Computed values

Task: estimate the r2SCAN result for ordered Ga0.75Al0.25P0.25Sb0.75 (Cm, #8) ((010) biaxial strain, ε = +1%).
Answer: lattice parameter a 14.13 Å, cell length b 4.204 Å, unit cell dimension c 7.387 Å, calculated density 4.861 g/cc, average nearest-neighbor distance 2.526 Å and shortest Ga nearest-neighbour distance 2.394 Å

Q: What does r2SCAN give for TiNiSb (P63mc)?
A: The lattice parameter a is 4.225 Å, the unit cell dimension c is 6.466 Å, the calculated density is 7.587 g/cc and the average nearest-neighbor distance is 2.524 Å.

Q: What does r2SCAN give for V4Mo (R-3m, #166) (pressure: 8 GPa)?
A: The lattice parameter a is 4.203 Å, the unit cell dimension c is 12.95 Å, the calculated density is 7.539 g/cc, the average nearest-neighbor distance is 2.551 Å, the shortest V nearest-neighbour distance is 2.538 Å and the d_max from V to its first coordination shell is 3.008 Å.

Q: What does HSE06 give for Si6GeC5 (P31m, #157)?
A: The lattice parameter a is 5.547 Å, the unit cell dimension c is 5.267 Å, the calculated density is 3.563 g/cc, the average nearest-neighbor distance is 1.934 Å, the shortest Si nearest-neighbour distance is 1.872 Å and the d_max from Si to its first coordination shell is 1.967 Å.

Q: What does HSE06+D3 give for Mg2Al2S2Se3 (P-3m1, #164) (-4.5% [1-100] uniaxial strain)?
A: The lattice parameter a is 3.692 Å, the unit cell dimension c is 15.88 Å, the calculated density is 3.470 g/cc, the average nearest-neighbor distance is 2.347 Å, the shortest Al nearest-neighbour distance is 2.156 Å and the d_max from Al to its first coordination shell is 2.156 Å.

Q: What does r2SCAN give for CdHfN2 (R-3m, #166) ((0001) biaxial strain, ε = +1.6%)?
A: The lattice parameter a is 3.338 Å, the unit cell dimension c is 16.09 Å, the calculated density is 10.23 g/cc, the average nearest-neighbor distance is 2.293 Å, the shortest Cd nearest-neighbour distance is 2.477 Å and the d_max from Cd to its first coordination shell is 2.477 Å.

Task: estimate the r2SCAN+rVV10 result for GaSb3STe5 (R3m, #160) (pressure: 1 GPa).
Answer: lattice parameter a 4.127 Å, unit cell dimension c 58.75 Å, calculated density 6.353 g/cc, average nearest-neighbor distance 2.883 Å, shortest Te nearest-neighbour distance 2.751 Å and d_max from Te to its first coordination shell 3.166 Å

Q: What does r2SCAN give for ScPt6Zn (P4/mmm, #123)?
A: The lattice parameter a is 3.947 Å, the unit cell dimension c is 7.829 Å, the calculated density is 17.44 g/cc and the average nearest-neighbor distance is 2.760 Å.